gas-phase ion-pair formation e⁻ + SiF2(NMe2) → SiF2⁻ + NMe2⁺ + e⁻ by r2SCAN-D4//ωB97X-D3(BJ) (remark: not checked against measurements; a ground state's spin is unsure; the ion is taken intact, though it has a lower isomer) -> thermochemical threshold E$_{th}$(0 K) 10.28 eV